At the rev-vdW-DF2//r2SCAN+rVV10 level, the reaction SiF4(g) → SiF3* + F* (dissociative adsorption) at two neighbouring top atoms (bare C and bare C) on otherwise H-covered 4H-SiC(000-1) (0.98 nm² cell) (remark: not checked against measurements) shows an adsorption energy before reaction (negative if bound) of -0.27 eV and a reaction energy (from the separated reactants to the product) of -2.03 eV.
At the HSE06 on r2SCAN geometries level, 4H-SiC (P63mc) with Cd on 1.56% of the C sites (7.6×10²⁰ cm⁻³) (periodic array of neutral dopants, site beside 4 Si (hexagonal), at the undoped r2SCAN lattice, site symmetry 3m, no spin-orbit coupling) (remark: not checked against measurements) shows a theoretical mean energy of the lowest minority-spin Cd p level in the gap (above the valence band edge) of 1.92 eV, a theoretical bottom of the lowest minority-spin Cd p level in the gap (above the valence band edge) of 1.88 eV, a theoretical top of the lowest minority-spin Cd p level in the gap (above the valence band edge) of 1.93 eV, a filling of the lowest minority-spin Cd p level in the gap of 100 % and a share on Cd of the lowest minority-spin Cd p level in the gap of 28 %.
According to HSE06-D3(BJ) on r2SCAN+rVV10 geometries, a bilayer of MoSiGeN4 (N-Si-N-Mo-N-Ge-N from the bottom) on MoSiGeN4 (N-Ge-N-Mo-N-Si-N from the bottom) in AbBcBbA CbBaBbC stacking (sites lettered from the bottom, anions in capitals) (remark: not checked against measurements; sensitive to the layer spacing, which this method didn't relax) has an energy relative to AbBcBbA BaAcAaB stacking of 71.21 meV per unit cell.
At the HSE06 on r2SCAN geometries level, an O atom (bonded to 2 Ga and 1 Zn; 3.35 Å from the defect) at interstitial H (charge +1; as a hydroxyl; nearest metals Ga at 2.5 Å, Ga at 2.6 Å, Ga at 2.7 Å, Zn at 2.9 Å and Ga at 2.9 Å) in amorphous Ga-Zn-O with Ga:Zn = 2:1 (remark: such values missed their lab check; a learned potential made the glass; includes a lasting rearrangement of the glass) shows a quadrupole coupling C_Q of ¹⁷O of 5.39 MHz.